| formula | space group | system | method | remark | E_f [eV/atom] | experimental value |
|---|---|---|---|---|---|---|
| Li₂BiNbO₆ | R3 | - | GGA-PBE | doubtful: it includes the strain energy of another functional's geometry | -1.81 | - |
| WReTe₄ | P-6m2 | - | rSCAN | doubtful: it includes the strain energy of another functional's geometry | 0.03 | - |
| Hg₆Sb₃As | R-3m | - | SevenNet-l3i5 (machine-learned potential) | - | 0.17 | - |
| SrCaPI | P4/mmm | - | GGA-PBE | doubtful: it includes the strain energy of another functional's geometry | -1.20 | - |
| Al₄BiAs₂Sb | R3m | - | r²SCAN+D4 | - | -0.30 | - |
| Sc3InAl2N6 | Amm2 | - | DFT-LDA | doubtful: it includes the strain energy of another functional's geometry | -1.53 | - |
| W₃MoTe₈ | Pm | - | r²SCAN+rVV10 | doubtful: it includes the strain energy of another functional's geometry | -0.14 | - |
| TaWCN | P31m | - | GGA-PBEsol | - | -0.70 | - |
| La₃Hg | I4/mmm | - | MACE-MPA-0 (machine-learned potential) | - | -0.20 | - |
| Y2CrSn8 | P4/mmm | - | GGA-PBE | - | -0.25 | - |
| Co2BeGa | Fm-3m | - | MACE-MPA-0 (machine-learned potential) | - | -0.30 | - |
| CoNiAl | Cm | - | GGA-PBE | - | -0.30 | - |
| Sn₅Ge₃Si₂ | Cm | - | GGA-PBE | - | 0.09 | - |
| MoCoNi | P3m1 | - | GGA-PBEsol | - | 0.20 | - |
| Si₂GeSn | P3m1 | - | SevenNet-l3i5 (machine-learned potential) | - | 0.10 | - |
| phenacite-type Ge₃N₄ | - | - | revPBE | - | 0.09 | Ge3N4 (phase not stated): formation enthalpy -65.27 kJ/mol (298 K) |
| Mn6NiGe4 | R-3m | - | GGA-PBE | - | -0.02 | - |
| BaLaBiCl8 | C2 | - | MACE-MPA-0 (machine-learned potential) | - | -2.03 | - |
| CoPdSi₄ | R-3m | - | PET-OMat-S (machine-learned potential) | doubtful: it relaxed to a cell whose proportions differ from the given one's by over 8% | -0.34 | - |
| K₂Na₂OBr₂ | I4/mmm | - | r²SCAN | doubtful: it includes the strain energy of another functional's geometry | -1.63 | - |
| YB12 | Fm-3m | - | rSCAN | - | -0.27 | - |
| Ca₄Te₃Se | Pm-3m | - | MACE-MPA-0 (machine-learned potential) | - | -1.74 | - |
| Ga3Al4P7 | R3m | R3m order with 29% unlike pairs | r²SCAN | - | -0.65 | - |
| Cu₆InSn | P4/mmm | - | r²SCAN | - | 0.04 | - |
| W₃TaS₂Se₆ | Pm | - | GGA-PBE | doubtful: it includes the strain energy of another functional's geometry | -0.63 | - |
| SbBa₃ | Fm-3m | - | PBE+D3(BJ) | - | -0.36 | - |
| InAl₃O₆ | R3 | - | optB88-vdW | doubtful: it includes the strain energy of another functional's geometry | -2.88 | - |
| LaNi₂Ge₂ | I4/mmm | - | r²SCAN+rVV10 | - | -0.72 | - |
| Ba₂FeNbO₆ | P4/mmm | - | AM05 | not the ground state | -2.63 | - |
| Zr3Al3C5 | P63/mmc | - | r²SCAN | - | -0.75 | - |
| Sr₂HfTiO₆ | I4/m | - | r²SCAN | - | -3.55 | - |
| Sc4InBN6 | P3m1 | - | r²SCAN | - | -1.21 | - |